DFT results

crystal & symmetry & case & theory & remark & result \\
\hline
gas-phase reaction TeBr2 + H2O → TeBr(OH) + HBr & - & - & ωB97M-V//PBE0-D3(BJ) & not checked against measurements; the barrier from the reactants' complex may be much higher & one-step enthalpic barrier at 298 K, measured from the isolated reactants 70.3 kJ mol⁻¹; ΔG‡ (298 K, 1 bar), one step, relative to separated reactants 114 kJ mol⁻¹; ΔG‡ (500 K, 1 bar), one step, relative to separated reactants 145 kJ mol⁻¹; ΔG‡ (700 K, 1 bar), one step, relative to separated reactants 175 kJ mol⁻¹ \\
diamond-cubic Ge & Fd-3m & interstitial Zn, net spin 0 μB at charge +2 and 1 μB at charge +1 & DD-r²SCAN & - & configuration-coordinate difference ΔQ between the q = +2 and q = +1 equilibrium geometries 0.55 amu^½ Å; max. atomic displacement, +2/+1 0.01 Å \\
InGaZnO$_4$ with an amorphous structure & - & O atom (neighbours Ga at 1.92 Å (which has 5 O), Zn at 1.92 Å (3 O), Zn at 1.97 Å (4 O); 3.32 Å from the defect) at an O vacancy (charge 0; the missing O was bonded to 1 In, 1 Ga and 2 Zn; nearest metals Ga at 1.8 Å, In at 2.3 Å, Zn at 2.5 Å, Zn at 2.5 Å and Zn at 3.2 Å), spectral broadening 1 eV, measured ZnO peak used as the energy calibration standard & r²SCAN with a full core hole & such values missed their lab check; a learned potential made the glass & oxygen K-edge photoabsorption onset (defined by σ reaching 0.25 Mb) 531.82 eV; O K-edge XAS centroid (528–548 eV) 538.42 eV; energy of the 1st of 2 peaks in the oxygen K-edge X-ray absorption spectrum 534.0 eV; position of the 2nd of 2 oxygen K-edge absorption peaks 540.6 eV \\
gas-phase reaction La(OEt)3 + NH3 → La(NH2)(OEt)2 + EtOH & - & - & transition-state theory on r²SCAN-D4//PBE0-D3(BJ) & not checked against measurements; the saddle lies below the separated products; the reactants first form a complex; the barrier from the reactants' complex may be much higher & log10 of the pseudo-first-order rate coefficient (s⁻¹) at 200 °C under 100 Pa of the co-reactant -1.6; log10 of the pseudo-first-order rate coefficient (s⁻¹) at 300 °C under 100 Pa of the co-reactant 0.2; log10 of the pseudo-first-order rate coefficient (s⁻¹) at 400 °C under 100 Pa of the co-reactant 1.4 \\
Si$_{0.5}$Ge$_{0.5}$(100)-2×1 with one H saturating the dangling bond of each dimer atom & - & etch step (*Ge)(*GeH)(*Si)Si(OH) + H2O(g) + H2O(g) → (*GeH)(*Si)Si(OH)2 + *GeH + H2O(g) (H2O breaking the Si-Ge back bond, with a second H2O as the proton's relay), reacting Si initially bonded to O (1.66 Å), Si (2.36 Å), Ge (2.40 Å) and Ge (2.47 Å), breaking the 2.40 Å bond, cell area 1.22 nm² & HSE06-D3(BJ)//r²SCAN+rVV10 & r2SCAN+rVV10 missed its lab check on barriers; one random arrangement of the alloy & barrier height ΔE‡ above the adsorbed pre-reaction complex 1.68 eV; TS energy relative to isolated reactants 0.78 eV; energy barrier for the back reaction from the adsorbed product complex 1.22 eV \\
gaseous Ga(NEt2) & - & name: (diethylamido)gallium & ωB97X-D3(BJ) & - & Hirshfeld charge on Ga 0.16 e; total Hirshfeld charge of the N(C2H5)2 fragment -0.16 e \\
hydroxylated m-HfO$_2$($\bar{1}$11) with 2.3 terminal and 2.3 bridging OH groups per nm² & - & band of the bend of OH bonded to two Hf (mixed with the Hf-O stretch of OH bonded to two Hf; the 3rd highest in wavenumber of 3 such; one mode per cell) at the reacting site before the step O-HfCl3* + H2O → O-HfCl2(OH)* + HCl (earlier: HfCl4 binds at O-H and loses Cl as HCl), computational cell 1.3 nm² in area & rev-vdW-DF2 & such values missed their lab check in r2SCAN+rVV10 & ν̃_harm 477 cm⁻¹ \\
gaseous RuFCl2⁻ & - & anion of: dichlorofluororuthenium & ωB97M-V//ωB97X-D3(BJ) & - & spin multiplicity of the lowest electronic state 5 \\
gas-phase dissociation Zr(NMe2)(OH)⁺ → Zr(OH)⁺ + NMe2 & - & - & ωB97M-V//ωB97X-D3(BJ) & not checked against measurements & dissociation energy D_0 4.23 eV \\
the aqueous cleavage of the Ge-Cl bond of Ge(OH)3-Cl by F⁻ & - & 3 further explicit waters, etchant at 1 mol/L, associative path & r²SCAN-D4/SMD//B3LYP-D4 & this method missed its lab check & G(reactant complex) − G(separated reactants) at 25 °C 0.0 kJ mol⁻¹; ΔG of TS1 for Ge-F bond formation at 25 °C with respect to the separate reactants 14.1 kJ mol⁻¹; relative Gibbs energy of the intermediate adduct (25 °C, separated reactants taken as zero) -20.9 kJ mol⁻¹; ΔG of TS2 vs. separated reactants (Ge–Cl cleavage, 25 °C) -12.4 kJ mol⁻¹; ΔG(separated reactants → product complex) at 25 °C -25.7 kJ mol⁻¹ \\
polar orthorhombic (Pca21) Hf$_{0.5}$Zr$_{0.5}$O$_2$ with Ge on 6.25% of the cation sites & - & Hf$_{15}$Zr$_{15}$Ge$_2$O$_{64}$ SQS (one configuration), (111) film strained biaxially by 0%, collective polarization reversal, o-t-o path & r²SCAN+rVV10 & - & mean anion displacement relative to the cations 0.483 Å; effective anion charge averaged over the switching path -1.93 e \\
the gas-phase reaction ZnH(OEt) → ZnH(OH) + C2H4 & - & - & ωB97M(2)//PBE0-D3(BJ) & not checked against measurements & one-step enthalpy of the transition state relative to the reactants at 298 K 254.2 kJ mol⁻¹ \\
freestanding anatase-phase (I41/amd) TiO$_2$ nanosheet with (001) faces and 4 cation layers & - & without adsorbed species & one-shot HSE06 on r²SCAN+rVV10 orbitals and geometries & this method missed its lab check; the k-mesh can miss a band edge & ionization energy from the bulk VBM averaged over both surfaces 7.93 eV \\
β-gallium(III) oxide & - & As$_{O}$ center, oxygen site having 4 gallium neighbours, mean distance 2.01 Å, excess of spin-up over spin-down worth 1 μB at charge +4 and 0 μB at charge +3 & HISS + one-dimensional multiphonon theory with HSE06 coupling & it has rearranged away from the named sites; one charge is never the lowest (negative U); an unsure charge correction; one vibration describes it poorly; other routes probably dominate; such values missed their lab check badly, and real capture can be far faster & electron trapping cross-section at 300 K, direct multiphonon mechanism, trap charge +4 before capture 4.6e-21 cm² \\
β-Si$_3$N$_4$(0001) (NH$_2$: 6.0 nm⁻², NH: 6.0 nm⁻²) & - & band of the N-H stretch of hydrogen-bonded NH2 bonded to two Si (the lower in wavenumber of 2 such; one mode per cell) at the reacting site before the step N-MoF5* + NH3 → N-MoF4(NH2)* + HF (earlier: MoF6 binds at N-H and loses F as HF; one surface proton had also moved), computational cell 1.5 nm² in area & r²SCAN+rVV10 & such values missed their lab check in r2SCAN+rVV10 & ν̃_harm 2935 cm⁻¹; ω$_{harm}$ (D in place of H) 2145 cm⁻¹ \\
magnesium- and silicon-codoped wurtzite AlN, with 8.33% and 8.33% of cation sites occupied, respectively & - & (0001) film, 0% epitaxial strain, one Al$_{40}$Mg$_4$Si$_4$N$_{48}$ SQS supercell & r²SCAN+rVV10 & not checked against measurements & a-axis length 3.109 Å; c-axis lattice constant 4.983 Å \\
polar o-HfO$_2$ with 3.12% of the cations replaced by Ba and 1.56% of the O sites left vacant as compensation & - & (001)-oriented film, ε = +2% (biaxial), one Hf$_{31}$BaO$_{63}$ special quasirandom structure, monodomain, x1 along the long cell axis, x3 along P referenced to fluorite & LDA & not checked against measurements & out-of-plane d$_{33}$,f of a substrate-clamped film -5.91 pm/V \\
dissociation of RuO$_2$F⁻ into RuOF and O⁻ in the gas phase & - & - & ωB97M-V//ωB97X-D3(BJ) & not checked against measurements; unsure, as CCSD(T) disagrees; a ground state's spin is unsure & dissociation energy D_0 6.03 eV \\
F⁻ attack on a SiH(GeH$_3$)F-GeH$_3$ cluster representing SiGe with Si–Ge bond rupture in aqueous medium & - & extra explicit waters: 3, etchant: 1 M, mechanism: associative & LC-ωPBE-D3(BJ)/SMD//B3LYP-D4 & this method missed its lab check & ΔG(separated reactants → product complex) at 25 °C -69.7 kJ mol⁻¹ \\
gas-phase reaction SiH2Me2 + HF → SiH2MeF + CH4 & - & - & ωB97M-V//PBE0-D3(BJ) & not checked against measurements; the barrier from the reactants' complex may be much higher & one-step enthalpic barrier at 298 K, measured from the isolated reactants 139.6 kJ mol⁻¹; ΔG‡ (298 K, 1 bar), one step, relative to separated reactants 180 kJ mol⁻¹; ΔG‡ (500 K, 1 bar), one step, relative to separated reactants 208 kJ mol⁻¹; ΔG‡ (700 K, 1 bar), one step, relative to separated reactants 236 kJ mol⁻¹ \\
aqueous cleavage of the Si-O bond of Si(OSi(OH)3)F2-OSi(OH)3 (a cluster model of SiO2) by water & - & associative route in pure H₂O, 3 explicit waters in addition to the reactants & ωB97M-V/SMD//B3LYP-D4 & this method missed its lab check; in ωB97M-V/SMD it lies below a neighboring minimum, so is no barrier from that side & ΔG(separated reactants → TS2) at 25 °C (H transfer) 24.9 kJ mol⁻¹ \\
gas-phase negative ion formation via e⁻ + HONO → N(OH)⁻ + O & - & parent molecule: nitrous acid & PBE0-D3(BJ)//ωB97X-D3(BJ) & not checked against measurements & thermochemical threshold at 0 K 5.66 eV \\
GaF$_3$(01$\bar{1}$2) surface at its five-coordinated site & - & reaction GaCl2* + F* + HCl(g) → GaCl3* + HF(g) at a top Ga atom (originally bonded to 5 F), periodic surface cell, 2.01 nm² in area & RPBE//r²SCAN+rVV10 & not checked against measurements; a state may be metastable & reaction energy of the ligand uptake step -0.14 eV \\
the aqueous cleavage of the Si-O bond of Si(CH3)3-OSi(OH)3 (a cluster model of a silylated oxide or low-k film) by water (helped by H3PO4) & - & 3 further explicit waters, etchant at 1 mol/L, direct path with no adduct & ωB97M-V/SMD//B3LYP-D4 & this method missed its lab check & G(reactant complex) − G(separated reactants) at 25 °C 31.6 kJ mol⁻¹; ΔG$_{TS}$ vs. isolated reactants (Si–O formation + Si–O scission + 2 H transfers, T = 25 °C) 94.2 kJ mol⁻¹; ΔG(separated reactants → product complex) at 25 °C 22.9 kJ mol⁻¹ \\
PH$_2$(ads) → PH(ads) + H(ads) on IrAl(110) with mixed Al/Ir termination & - & - & rev-vdW-DF2 & the saddle is mainly another motion than the bond's breaking & P-H bond length in the transition state (breaking bond) 1.45 Å; ν$_{imag}$ of the transition state (magnitude, slab frozen) 570 cm⁻¹; total net Bader charge of the adsorbed species in the TS geometry -0.09 e; ZPE correction to E$_a$,fwd -0.07 eV \\
N dangling bond (backed by three Ga) near the interface of Al$_2$O$_3$ on Al$_{0.25}$Ga$_{0.75}$N(0001) & - & 1.0 Å into the Al0.25Ga0.75N from interface 2, the N face, (000-1), of Al0.25Ga0.75N against Al2O3, total charge 0, reaction: N• + H2 → N-H + H & LC-ωPBE & one path at one site in one model; not checked against measurements & energy difference between final and initial states, E$_f$ − E$_i$ -0.65 eV \\
monoclinic (P21/c) ZrO2 with Dy on 6.25% of the cation sites and compensating vacancies on 1.56% of the O sites & - & stress-free, one quasi-random Zr30Dy2O63 cell & r2SCAN & - & mean static k value at fixed strain 19.8; smallest eigenvalue of the static ε$_r$ tensor at zero strain change 16.8; intermediate principal component of the static permittivity tensor (clamped) 20.4; largest principal static ε$_r$ at constant strain 22.1 \\
YReB4 & Pbam & r2SCAN structure, axes c < a < b & PBEsol & - & ⟨v$_F$⟩ 3.35 ×10⁵ m/s \\
MoO$_2$I(ads) → MoOI(ads) + O(ads) on the Mo(321) surface & - & - & rev-vdW-DF2 & this method missed its lab check & reaction barrier measured from the adsorbed reactant 0.15 eV \\
SiCl$_2$(CH$_3$)$_2$ adsorbed on the W(110) surface & - & - & optB88-vdW//rev-vdW-DF2 & the same calculation in rev-vdW-DF2 missed its lab check on binding energies & Gibbs free energy change on adsorption (harmonic) at 200 °C and 10 Pa 0.48 eV; Gibbs free energy change on adsorption (harmonic) at 300 °C and 10 Pa 0.73 eV; Gibbs free energy change on adsorption (harmonic) at 400 °C and 10 Pa 0.97 eV \\
second intermediate in the aqueous cleavage of the Si-O bond of Si(OSiH3)F2-OSiH3 (a cluster model of SiO2) by HF with H3PO4 & - & 3 further explicit waters, etchant at 1 mol/L, its parts already together, associative path; at this point: adduct & B3LYP-D4/C-PCM & - & d(Si–O) for the bond to the leaving group 1.860 Å \\
GaN (wurtzite), Y content 16.7% of cation sites & - & (0001) film with ε$_{xx}$ = ε$_{yy}$ = +2% in the film plane, one Ga$_{40}$Y$_8$N$_{48}$ SQS supercell, all dipoles reversed together via the layered hexagonal structure & r2SCAN & the same calculation in r2SCAN+rVV10 missed its lab check; real films switch at far lower fields & intrinsic E$_c$ from the steepest slope of the path (forward) 31.0 MV/cm; E$_c$,int from the path's maximum slope, backward direction 31.2 MV/cm \\